Calculated properties

Compound & Symmetry & Case & Method & Average Hubbard interaction ⟨U⟩ by the linear-response (LR) method at the r2SCAN level [eV] & Average intersite interaction V with the ligands from r2SCAN linear-response theory [eV] \\
\hline
CuFeO₃H₂F & P1, No. 1 & element: Fe & r²SCAN+U+V & 5.09 & 0.81 \\